Task: estimate the DFT (r2SCAN) result for Au4 Mg5 Rh1 (P4/mmm).
Answer: mean atoms-in-molecules (AIM) charge on Mg 1.61 e, mean atoms-in-molecules (AIM) charge on Rh -1.74 e and mean atoms-in-molecules (AIM) charge on Au -1.58 e

Q: What does r2SCAN+rVV10 give for C₂₃H₁₃Cl₂NO (P1̄)?
A: The mean atoms-in-molecules (AIM) charge on C is 0.07 e, the mean atoms-in-molecules (AIM) charge on H is 0.11 e, the mean atoms-in-molecules (AIM) charge on O is -1.20 e, the mean atoms-in-molecules (AIM) charge on N is -1.34 e and the mean atoms-in-molecules (AIM) charge on Cl is -0.24 e.

Q: What does DFT (r2SCAN) give for Au1 Cu12 Pt3 (P4/mmm)?
A: The mean atoms-in-molecules (AIM) charge on Pt is -0.69 e, the mean atoms-in-molecules (AIM) charge on Cu is 0.22 e and the mean atoms-in-molecules (AIM) charge on Au is -0.57 e.

Task: estimate the DFT (r2SCAN) result for In1 Mg4 Sr1 (Pmma).
Answer: mean atoms-in-molecules (AIM) charge on Sr 1.25 e, mean atoms-in-molecules (AIM) charge on Mg 0.58 e and mean atoms-in-molecules (AIM) charge on In -3.58 e

Q: What does DFT (r2SCAN) give for Ga3 Mn4 Ti2 (C2/m)?
A: The mean atoms-in-molecules (AIM) charge on Ti is 1.04 e, the mean atoms-in-molecules (AIM) charge on Mn is -0.01 e and the mean atoms-in-molecules (AIM) charge on Ga is -0.68 e.

Task: estimate the DFT (r2SCAN) result for Zn6Ga8Al (P-31m).
Answer: mean atoms-in-molecules (AIM) charge on Zn -0.17 e, mean atoms-in-molecules (AIM) charge on Ga 0.03 e and mean atoms-in-molecules (AIM) charge on Al 0.73 e

Q: What does r2SCAN+rVV10 give for Ag3 Gd2 Rb1 Te5 (Cmcm)?
A: The mean atoms-in-molecules (AIM) charge on Rb is 0.80 e, the mean atoms-in-molecules (AIM) charge on Ag is 0.10 e, the mean atoms-in-molecules (AIM) charge on Gd is 1.74 e and the mean atoms-in-molecules (AIM) charge on Te is -0.92 e.

Q: What does r2SCAN+rVV10 give for Ag2CdSnS4 (I-42m)?
A: The mean atoms-in-molecules (AIM) charge on Ag is 0.43 e, the mean atoms-in-molecules (AIM) charge on Cd is 0.94 e, the mean atoms-in-molecules (AIM) charge on Sn is 1.59 e and the mean atoms-in-molecules (AIM) charge on S is -0.85 e.

Task: estimate the DFT (r2SCAN) result for Au4 Ca1 Ga2 In1 (R3̄m).
Answer: mean atoms-in-molecules (AIM) charge on Ca 1.47 e, mean atoms-in-molecules (AIM) charge on Au -0.83 e, mean atoms-in-molecules (AIM) charge on In 0.75 e and mean atoms-in-molecules (AIM) charge on Ga 0.55 e

Q: What does DFT (r2SCAN) give for Ga2 Ir1 Y2 (C2/m)?
A: The mean atoms-in-molecules (AIM) charge on Y is 1.66 e, the mean atoms-in-molecules (AIM) charge on Ir is -1.84 e and the mean atoms-in-molecules (AIM) charge on Ga is -0.74 e.

Task: estimate the DFT (r2SCAN) result for Ge2 Mn1 Zr1 (P4/nmm).
Answer: mean atoms-in-molecules (AIM) charge on Zr 1.52 e, mean atoms-in-molecules (AIM) charge on Mn 0.32 e and mean atoms-in-molecules (AIM) charge on Ge -0.92 e

Task: estimate the DFT (r2SCAN) result for Pd1 Ta1 Zr2 (P4/mmm).
Answer: mean atoms-in-molecules (AIM) charge on Zr 1.12 e, mean atoms-in-molecules (AIM) charge on Ta -0.85 e and mean atoms-in-molecules (AIM) charge on Pd -1.39 e